Simulation summary

[r2SCAN] CuZn (space group P213): shear modulus = 7 GPa, Young's modulus = 20 GPa [measured: CuZn (Pm-3m): shear modulus = 36.9 GPa (298 K, Hill average of single-crystal elastic constants, ultrasonic); CuZn (bcc): Young's modulus = 98.067 GPa (polycrystal)]
[r2SCAN] NaLiNb2O4 (space group P-3m1): shear modulus = 110.3 GPa, Young's modulus = 270 GPa